HCOOH* → HCOO* + H* on ethylbenzene-precovered Mo(321) (1.2 molecules/nm²), 1.67 nm² cell, PhEt: ethylbenzene by r2SCAN+rVV10//rev-vdW-DF2 (remark: the same calculation in rev-vdW-DF2 missed its lab check on clean surfaces' barriers; any barrier to entering the layer is left out) => saddle-point energy with respect to the gaseous reactant -1.57 eV
CCCHCHCHCO adsorbed on Ir(100) by r2SCAN+rVV10//rev-vdW-DF2 (remark: the same calculation in rev-vdW-DF2 missed its lab check) => ΔE_f (vs. CH4(g), H2O(g), H2(g)) 6.03 eV
bare, unpassivated NiSi(010) (space group No. 62, Pnma setting, b shortest), C atom (in C4H9S; bonded to 3 H and C) of reacted BuSH (split into C4H9S (on Si) and H (on Si)), coverage = 0.89/nm2 by r2SCAN ΔSCF on r2SCAN+rVV10 geometries (remark: its lab check passed, but had no case like this; the thin slab distorts; the surface is metastable, as it has a lower form; other products may be lower; the hole is probably overscreened in this small cell) => C 1s core-level binding energy (CLBE, Fermi-level reference, aligned to one measured peak) 285.07 eV
one adsorbed Na atom on an Rh(110) substrate by DFT (PBEsol) => adatom–Rh bond length (shortest) at the lowest-barrier diffusion transition state 2.82 Å, vertical distance above the clean surface's outermost atom at the saddle of the minimum-barrier hop 2.03 Å, net Bader charge at the saddle point of the lowest-energy hopping path 0.81 e, Hirshfeld spin moment (absolute value) of the diffusing adatom at the top of the lowest hopping barrier 0.00 μ_B
silicon-I, pair made of a Sn substitutional and a Co interstitial, charge +1, spin 1, about C2v symmetry, nucleus: Co with 9 Si at 2.40 to 2.77 Å and 1 Sn at 2.85 Å, part of the defect and with the most spin by hybrid DFT (HSE06) (remark: not checked against measurements) => ⁵⁹Co nuclear quadrupole coupling constant -10.8 MHz, EFG asymmetry parameter η 0.12
hydroxylated (001) face of anatase-phase TiO2 bearing 4.7 terminal OH groups per square nanometer, surface Ti atom (bonded to 4 O, and to O of the adsorbate; 1.4 Å below the adsorbate-free surface's top heavy atom) beside adsorbed atomic O, coverage = 0.78/nm2 by HSE06 ΔSCF on r2SCAN+rVV10 geometries (remark: the real surface's full reconstruction is left out; a bond of the surface opens; less sure for a transition metal in a compound) => ΔBE(Ti 2p3/2) vs. the substrate peak -0.52 eV
amorphous In-Ga oxide (In:Ga = 3:1), In atom (bonded to 6 O; 3.72 Å from the defect) at an O vacancy (charge 0; the missing O was bonded to 4 In; nearest metals In at 1.7 Å, In at 2.2 Å, In at 2.4 Å, In at 2.8 Å and In at 3.3 Å) by HSE06 on r2SCAN geometries (remark: such values missed their lab check, which had only other elements; a learned potential made the glass; it may ionize in a larger cell) => ¹¹⁵In NQCC (C_Q) -221 MHz
amorphous gallium-zinc oxide (1:1 Ga:Zn), O atom (bonded to 1 Ga and 2 Zn; 1.60 Å from the defect) at interstitial H (charge -1; as a hydroxyl; nearest metals Zn at 2.4 Å, Zn at 2.4 Å, Zn at 2.5 Å, Zn at 2.6 Å and Ga at 2.7 Å) by HSE06 on r2SCAN geometries (remark: such values missed their lab check; a learned potential made the glass; metals trap two of the electrons; includes a lasting rearrangement of the glass) => ¹⁷O quadrupole coupling constant (C_Q) 2.95 MHz
amorphous Ga-Zn oxide (Ga:Zn = 5:1), O atom (bonded to 3 Ga; to 2 Ga and 1 Zn without the defect; 3.24 Å from the defect) at an O vacancy (charge +2; the missing O was bonded to 3 Ga; nearest metals Ga at 2.1 Å, Ga at 2.6 Å, Ga at 2.7 Å, Ga at 2.9 Å and Ga at 3.8 Å) by HSE06 on r2SCAN geometries (remark: such values missed their lab check; a learned potential made the glass; includes a lasting rearrangement of the glass) => ¹⁷O quadrupole coupling constant (C_Q) 6.29 MHz
dissociation of adsorbed SiF2CH3 into adsorbed SiFCH3 and F on Pt(111) by optB88-vdW//rev-vdW-DF2 (remark: the same calculation in rev-vdW-DF2 missed its lab check) => E_TS − E_IS, with the adsorbed reactant as initial state 1.68 eV
aqueous reaction Zn(OH)(H2O)2-OIn(OH)2(H2O) + H3PO4 (Zn-O scission, cluster model of In, Ga, Zn or Sn oxide, e.g. IGZO, ITO), 3 additional explicit water molecules, 1 M etchant, pathway in which the metal first binds the incoming group by ωB97M-V/SMD//B3LYP-D4 (remark: this method missed its lab check; includes the metal's uptake of water; the metal may hold too few waters; forms with a further bridge, which can be much lower, were left out) => electronic energy of the entrance-channel complex relative to the separated-reactant asymptote -150.8 kJ mol⁻¹, relative electronic energy of transition state 2 (Zn-O scission and H transfer, separated reactants as zero) -129.1 kJ mol⁻¹
amorphous In-Ga-Zn-O (In:Ga:Zn = 4:2:3), O atom (neighbours Ga at 1.81 Å (which has 3 O), Ga at 1.84 Å (4 O), Zn at 1.98 Å (4 O); 2.88 Å from the defect) at an O vacancy holding one H (charge -1; as H on metal; the missing O was bonded to 2 In and 1 Ga; nearest metals In at 1.8 Å, In at 1.8 Å, Ga at 2.1 Å, In at 3.1 Å and Ga at 3.2 Å) by DFT (r2SCAN) (remark: such values missed their lab check; a learned potential made the glass; it may ionize in a larger cell; metals trap two of the electrons, and in HSE06 such forms are almost never as stable as charge +1) => ¹⁷O quadrupole coupling constant (C_Q) 4.91 MHz, EFG asymmetry parameter η 0.72